DFT results

## V3Cr3Ge2 (R32, rhombohedral)
hybrid DFT (HSE06) results
remark: without LO-TO splitting
highest zone-center phonon: 326 cm-1

## Pb3ZnTaNbO9 (P3m1, trigonal)
MACE-MPA-0 (machine-learned potential) results
remark: without LO-TO splitting
highest zone-center phonon: 756 cm-1

## TaSiSe2 (P63/mmc, hexagonal)
DFT-PBEsol results
remark: without LO-TO splitting
highest zone-center phonon: 286 cm-1

## MgSn2Sb2 (R-3m, rhombohedral)
PET-MAD-S 1.6 (machine-learned potential) results
remark: without LO-TO splitting
highest zone-center phonon: 169 cm-1

## Ge2S3Se (Cm, monoclinic)
rVV10 results
remark: without LO-TO splitting
highest zone-center phonon: 403 cm-1

## cubic cesium lead chloride, (001)-plane biaxial strain: -3%, cell clamped out of plane
MACE-MPA-0 (machine-learned potential) results
remark: without LO-TO splitting
highest zone-center phonon: 157 cm-1

## Fe9Co2Pt (P4/mmm)
SevenNet-0 (machine-learned potential) results
remark: doubtful: it relaxed to a cell whose proportions differ from the given one's by over 8%; without LO-TO splitting
highest zone-center phonon: 271 cm-1

## Co2FePd (P4/nmm)
PET-OMat-S (machine-learned potential) results
remark: without LO-TO splitting
highest zone-center phonon: 264 cm-1

## Ag7Cu (Fmmm, orthorhombic)
PET-OMat-S (machine-learned potential) results
remark: without LO-TO splitting
highest zone-center phonon: 167 cm-1

## NbAg2 (P6/mmm, hexagonal)
DFT-PBEsol results
remark: without LO-TO splitting
highest zone-center phonon: 202 cm-1

## gallium vanadate (GaVO4) (Pnc2, orthorhombic)
DFT (r2SCAN) results
remark: without LO-TO splitting
highest zone-center phonon: 887 cm-1

## IrCu3Al6 (P3m1, trigonal)
PET-OMat-S (machine-learned potential) results
remark: without LO-TO splitting
highest zone-center phonon: 375 cm-1

## LaNiGaSi (Cmcm)
DFT-PBEsol results
remark: without LO-TO splitting
highest zone-center phonon: 329 cm-1

## Hf3Ta3Si4 (Amm2, orthorhombic)
PET-OMat-S (machine-learned potential) results
remark: without LO-TO splitting
highest zone-center phonon: 459 cm-1

## Fe12Mn3Ni (Pm-3m, cubic)
DFT-PBEsol results
remark: without LO-TO splitting
highest zone-center phonon: 330 cm-1

## Sc3CoAg2 (Cmmm)
DFT (LDA) results
remark: without LO-TO splitting
highest zone-center phonon: 265 cm-1

## ScMnPd2 (P4/mmm, tetragonal)
MACE-MPA-0 (machine-learned potential) results
remark: without LO-TO splitting
highest zone-center phonon: 218 cm-1

## Gd2Cu2S5 (P42/m, tetragonal)
PET-OMat-S (machine-learned potential) results
remark: without LO-TO splitting
highest zone-center phonon: 310 cm-1

## In4GeP2Te (I-42m)
DFT-PBEsol results
remark: without LO-TO splitting
highest zone-center phonon: 295 cm-1

## MgY2Pd3 (P4/mmm)
DFT-PBEsol results
remark: without LO-TO splitting
highest zone-center phonon: 265 cm-1

## CaYSe2 (R-3m)
SevenNet-l3i5 (machine-learned potential) results
remark: without LO-TO splitting
highest zone-center phonon: 193 cm-1

## YHfTaO6 (P-31c, trigonal)
DFT-PBEsol results
remark: without LO-TO splitting
highest zone-center phonon: 736 cm-1

## Mn4Co3Ni (P4/mmm, tetragonal)
DFT-PBEsol results
remark: without LO-TO splitting
highest zone-center phonon: 316 cm-1

## LaY2Zn6Al6 (Fmmm, orthorhombic)
PET-OMat-S (machine-learned potential) results
remark: without LO-TO splitting
highest zone-center phonon: 293 cm-1

## Co3IrNi2 (P2/m, monoclinic)
PET-OMat-S (machine-learned potential) results
remark: without LO-TO splitting
highest zone-center phonon: 272 cm-1

## Fe6Co5Ni (Immm, orthorhombic)
DFT-PBEsol results
remark: without LO-TO splitting
highest zone-center phonon: 303 cm-1

## ZrTiPd2Si2 (R3m)
SevenNet-0+D3(BJ) (machine-learned potential) results
remark: without LO-TO splitting
highest zone-center phonon: 290 cm-1

## Pt3Se2 (R32, rhombohedral)
DFT-PBEsol results
remark: without LO-TO splitting
highest zone-center phonon: 209 cm-1

## Rb2ZnS2 (Ibam)
PET-OMAD-S (machine-learned potential) results
remark: without LO-TO splitting
highest zone-center phonon: 297 cm-1

## ZrMoNi2Si4 (P4mm)
PET-OMat-S (machine-learned potential) results
remark: without LO-TO splitting
highest zone-center phonon: 380 cm-1

## Mg2Sc3AlO8 (R-3m)
SevenNet-l3i5 (machine-learned potential) results
remark: without LO-TO splitting
highest zone-center phonon: 625 cm-1

## ZrRh4Ga3 (R-3m, rhombohedral)
PET-MAD-S 1.6 (machine-learned potential) results
remark: without LO-TO splitting
highest zone-center phonon: 240 cm-1